First-principles data

Q: What does LDA give for cubic ordered Mg0.25Zn0.75Se [P-43m]?
A: The calculated E_gap is 1.51 eV.

Task: estimate the HSE06@PBE result for hexagonal sodium phosphide [P6_3/mmc].
Answer: calculated E_gap 1.11 eV

Task: estimate the HSE06 result for orthorhombic ordered W0.75Mo0.25C [Pmm2].
Answer: calculated E_gap 0.00 eV

Task: estimate the HSE06 result for hexagonal lanthanum palladium copper germanide La2PdCuGe2 [P-6m2] (in the La2NiCuGe2 lattice).
Answer: calculated E_gap 0.00 eV